Calculated properties

Ni5Pt7 (space group P4/mmm) by PBEsol, harmonic => lowest optical phonon at Γ (negative if imaginary) by PBEsol 69 cm⁻¹, highest phonon at Γ without the LO shift by PBEsol 250 cm⁻¹, lowest phonon among the waves that double the cell (negative if imaginary) by PBEsol 39 cm⁻¹, most imaginary phonon (negative, or 0 if there is none) by PBEsol 0 cm⁻¹, top of the phonon spectrum by PBEsol 258 cm⁻¹, mean phonon frequency by PBEsol 155 cm⁻¹